(100) CdZn2SSe2 surface in I-4m2, No. 119, d_slab = 10.0 Å; GGA-PBEsol; ionization energy 5.61 eV
Hf4AlP in I422, No. 97, Zr_{Hf} center, site fraction 1/16; PET-MAD-S 1.6 (machine-learned potential); substitution energy -0.10 eV